DFT results

crystal, system, method, remark, harmonic wavenumber (intensity-weighted mean) [cm-1], harmonic wavenumber with D in place of H [cm-1]
a-SiO₂ (4.1 OH/nm²), "band of the umbrella of CH3 bonded to Si (mixed with the rock of CH3 bonded to N; 2 modes per cell) at the reacting site before the step O-H* + O-SiMe2(NMe2)* → (O)2SiMe2* + HNMe2 (earlier: SiMe2(NMe2)2 binds at O-H and loses NMe2 as HNMe2), 1.5 nm² cell", r²SCAN+rVV10, "such values missed their lab check in r2SCAN+rVV10; one small patch, and a learned potential made the glass", 1281, 1018